First-principles data

gas-phase reaction TaF3Cl2 → TaF2Cl2 + F by a collision-limit estimate on r2SCAN-D4//PBE0-D3(BJ) (remark: not checked against measurements) => log10 of an upper bound on the high-pressure rate constant in s⁻¹ (200 °C) -44.3, log10 of an upper bound on the high-pressure rate constant in s⁻¹ (300 °C) -33.6, log10 of an upper bound on the high-pressure rate constant in s⁻¹ (400 °C) -26.0